HSE06 ΔSCF on r2SCAN geometries predicts that the Al-N pair (Al_Ge–N_Ge) in Ge (at the measured lattice, charge 0, atom: Al with 1 N at 2.01 Å and 3 Ge at 2.51 to 2.52 Å, part of the defect) (remark: such values missed their lab check, which had only other elements; one k-point can split like atoms by about 0.3 eV) has a core-level Al 2p binding-energy shift (relative to Al on Ge's site at charge -1) of 1.21 eV.